{"formula": "gas-phase protolysis WH2Cp2 + CH3CH(CH3)OH → WH(CH3CH(CH3)O)Cp2 + H2", "xc": "transition-state theory with Eckart tunneling on PW6B95-D3(BJ)//ωB97X-D3(BJ)", "remark": "the same calculation in ωB97M-V missed its lab check on rates", "log₁₀[k∞(100 °C)/(cm³ molec⁻¹ s⁻¹)]": -46.1, "log₁₀[k∞(200 °C)/(cm³ molec⁻¹ s⁻¹)]": -39.7, "log₁₀[k∞(300 °C)/(cm³ molec⁻¹ s⁻¹)]": -35.5, "log₁₀[k∞(400 °C)/(cm³ molec⁻¹ s⁻¹)]": -32.4}